Si3Ge3N8 (space group R3), neutral vacancy on the N sublattice (next to 3 Ge), 28-atom cell
functional: PBEsol
net spin magnetic moment per cell: 0.927 μ_B
largest local magnetic moment (spin contribution): 0.043 μ_B

3R-molybdenum(IV) sulfide (space group R3m), isolated sheet, 4 layers
functional: PET-OMAD-S+D3(BJ) (machine-learned potential)
cleavage energy: 0.93 J m-2

Nb4Co4Sn3Pb (space group P-43m), neutral Co vacancy, 24-atom cell
functional: PBEsol
average nearest-neighbor outward relaxation at the defect site: -0.044 Å
maximum change in position of a host atom: 0.134 Å

In4Se3S (space group Pm-3m)
functional: r²SCAN
enthalpy of formation: -0.54 eV atom⁻¹

Nb2O5 (space group Pbam), N substituting for O (site 2 of 3), 1 in 20
functional: PBE
net spin magnetic moment per cell: 1 μ_B
largest local magnetic moment (spin contribution): 0.487 μ_B

In2AsSb (space group P-4m2), neutral vacancy on the As sublattice, 32-atom cell, from the pure elements
functional: PBE
formation enthalpy: 2.43 eV

Cr3Fe3Ir2 (space group P-6m2), Pt-on-Fe substitution, 1 in 9
functional: LDA
lattice parameter a: 5.116 Å
lattice constant c: 4.044 Å
average distance from the dopant site to its 12 nearest neighbors: 2.571 Å
per-atom volume change ΔV/V_0: 1.933 %

CdZnS2 (space group R3m), (11-20) surface, 6.0 Å film
functional: HSE06@PBE
valence band maximum below the vacuum level: 6.71 eV

LaNi2Ge2 (space group I4/mmm), Fe substituting for Ni, 1 in 10
functional: PBEsol
average DOS within approximately ±0.4 eV of the Fermi level: 0.761 states/eV per atom
spin polarization ratio near the Fermi energy: -5.96 %
net spin magnetic moment per cell: 2.635 μ_B
largest local magnetic moment (spin contribution): 1.809 μ_B

trigonal tellurium (0001) (space group P3_121), 8.0 Å film
functional: LAK
WF: 4.88 eV
experimental value: Te (P3121): work function 4.8 eV (approximate value)

Sn3GeO4 (space group P2_1), isolated sheet, 2 layers
functional: rev-vdW-DF2
remark: doubtful
electron affinity (EA): 3.02 eV

ZrPtSi (110) (space group F-43m), 8.7 Å film
functional: PBE
surface energy σ: 1.95 J m-2